DFT-PBEsol predicts that tetragonal ScLi2BS4 (space group I-4) has a lowest q = 0 optical phonon frequency ν_opt (minus sign if imaginary) of 101.7 1/cm, an orientationally averaged electronic relative permittivity εr,∞ of 5.269, a zero-frequency electronic refractive index (directional average) of 2.295 and a birefringence (ne − no) of 0.060.
HSE06+D3 gives hexagonal aluminium monosulfide (space group P6_3/mmc) (lattice parameters set to GaS values) a lowest q = 0 optical phonon frequency ν_opt (minus sign if imaginary) of 23.46 1/cm.
PET-OMat-S (machine-learned potential) predicts that orthorhombic InAl2Y6Cd3 (space group Immm) has a lowest q = 0 optical phonon frequency ν_opt (minus sign if imaginary) of 41.60 1/cm.
PET-OMAD-S+D3(BJ) (machine-learned potential) predicts that monoclinic Na2KSbSeS3 (space group Cm) has a lowest q = 0 optical phonon frequency ν_opt (minus sign if imaginary) of 64.02 1/cm.
DFT-r2SCAN predicts that rhombohedral RuLiP2O6 (space group R3) has a lowest q = 0 optical phonon frequency ν_opt (minus sign if imaginary) of -76.17 1/cm.
rVV10 predicts that h-boron nitride (+4.5% shear, axes [0001] and [1-100]) has a lowest q = 0 optical phonon frequency ν_opt (minus sign if imaginary) of 44.62 1/cm.
DFT-PBEsol gives tetragonal AlCs2Cl5 (space group P4/mmm) a lowest q = 0 optical phonon frequency ν_opt (minus sign if imaginary) of 48.07 1/cm, an orientationally averaged electronic relative permittivity εr,∞ of 2.662, a zero-frequency electronic refractive index (directional average) of 1.632 and a birefringence (ne − no) of 0.071.
DFT-r2SCAN predicts that monoclinic NiGe3Se2Te2 (space group Cm) (lattice parameters set to SnGe3Se2Te2 values) has a lowest q = 0 optical phonon frequency ν_opt (minus sign if imaginary) of 33.82 1/cm.